DFT results

1. ordered AlP0.5As0.5 (Pmn21), (100) facet, t_film = 7.9 Å: HSEsol electron affinity 4.22 eV
2. ordered Ga0.6Al0.4P (Cm): LDA volume 19.9 Å³/atom
3. Ir2PdNi3Si3 (Amm2): LDA (remark: doubtful: it includes the strain energy of another functional's geometry) energy of mixing from PdNiSi and IrNiSi in the P-62m structure -2.422 meV/atom
4. HfZrO4 (P21/c), (001) surface, 10.8 Å film: PBE electron affinity 2.94 eV
5. CuAu-I ordered In0.5Ga0.5As: LDA lattice constant a 4.112 Å, lattice constant c 5.843 Å
6. Pb4SSeTe2 (P-1), neutral S-on-Se antisite, 32-atom cell: PBE mean outward shift of the defect site's first shell of neighbours -0.062 Å, largest shift of a host atom 0.069 Å
7. Rb2TeBr3Cl3 (Fmm2): LDA hole mass (harmonic mean over directions) 1.121 m_e, highest zone-centre vibration of the computed cell 270.0 cm⁻¹
8. ordered In0.25Ga0.5Al0.25P (Cm), (010) facet, t_film = 5.9 Å: r2SCAN surface energy 0.83 J/m2
9. ordered In0.25Ga0.75Se0.75S0.25 (P3m1), Ge_Ga center (next to 1 Ga and 3 S), 1 of 12 replaced: PBE+D3(BJ) lattice constant a 3.816 Å, lattice constant c 15.87 Å, mean distance from the doped site to its 4 nearest neighbours 2.487 Å, change in volume per atom 0.812 %
10. Al4HfZrC5 (R3m), V_C[0] center (site 1 of 5), 33-atom supercell, referenced to the pure elements: PBEsol defect formation energy 0.92 eV
11. ordered Cd0.5Zn0.5Se0.5Te0.5 (R3m), (11-20) facet, t_film = 4.4 Å: SevenNet-0+D3(BJ) (machine-learned potential) surface energy 0.36 J/m2
12. MgAg2 (Cmcm), (001) facet, t_film = 4.8 Å: PET-OMAD-S (machine-learned potential) surface energy 0.87 J/m2
13. 2H-LaBr2, 2D sheet, 2-layer: LDA cleavage energy 0.15 J/m2
14. Ge3Sn2SiN8 (Pm): PBEsol (remark: doubtful) energy of formation -0.12 eV/atom
15. ordered HfSnTe1.5S0.5Se2, 2D sheet: PBE (remark: doubtful) work function 5.54 eV
16. Cr2O5 (Pmmn), 2D sheet, layer count 1: revPBE (remark: doubtful) calculated band gap 0.55 eV